Crystal	Symmetry	Case	Method	Remark	net magnetic moment μ [μB per atom]
Sr2LuV3O8	P4mm	-	DFT-r2SCAN	-	0.0
Co₂CuAl₂	R3̄m	-	DFT-PBE	doubtful	0.5
Co₂BiAsO₆	Cmcm	-	DFT-r2SCAN	-	0.0
RhCu	Pm3̄m	-	DFT-PBE	-	0.5
MnFePd₃Ni₃	P4mm	-1.5% biaxial strain in the (001) plane	r²SCAN+rVV10	-	1.3
cubic CaRuO3	Pm-3m	-	PW91	not the ground state	0.4
FeTaO₂Se₂	P2/m	-	DFT-HSE06	-	0.0
LaVO3	Pm-3m	-	MS2	-	0.4
Co₅Cu	P6̄m2	-1.5% biaxial strain in the (0001) plane	DFT-PBE	-	1.3
holmium bismuthide	Fm3̄m	+4.5% shear strain between [110] and [001]	DFT-PBEsol	-	1.8
Sb₂Co₂Ga₂O₉	Pbam	-	PBE+U	-	0.0
KFeCl₃	Pnma	-	DFT (LDA)	-	0.8
Cs₃MoF₆	Fm3̄m	at 15 GPa	DFT-PBEsol	-	0.3
RbK₃EuBr₆	R3̄c	-	PBE+U	-	0.6
cobalt(II) oxide	P4₂/mmc	-	DFT-PBE	-	0.2
silver ferrite	R3̄m	-	DFT-PBE	-	0.3